First-principles data

## CsCl-type LiAu (#221), fixed AuZn cell
BLYP results
bulk modulus: 32 GPa

## CSi7 (Cm), -0.75% biaxial strain in the (001) plane
PET-OMat-S (machine-learned potential) results
energy relative to the unstrained cell: 1.147 meV/atom
mean in-plane stress, positive in tension: -1.417 GPa